First-principles data

Calculations on CdP2Rb4 [R-3m, rhombohedral] with hybrid DFT (HSE06) (remark: without LO-TO splitting) yield a highest optical phonon frequency at Γ of 339 1/cm.

With hybrid DFT (HSE06), we obtain for AlK3P2 [Ibam, orthorhombic] a calculated lowest direct bandgap of 1.578 eV and a hole eff. mass (directional harmonic avg.) of 1.087 mₑ.

Calculations on aluminium niobate [F-43m, cubic] with hybrid DFT (HSE06) yield a density of 2.176 g/cm³, an avg. NN distance rNN of 1.760 angstrom, a lattice parameter a of 8.249 angstrom and an average Al-site bond length (4 nearest neighbors) of 1.747 angstrom.

Calculations on Au2CuNiSn2 [Immm, orthorhombic] (at 4 GPa) with PET-OMat-S (machine-learned potential) (remark: without LO-TO splitting) yield a highest optical phonon frequency at Γ of 193 1/cm.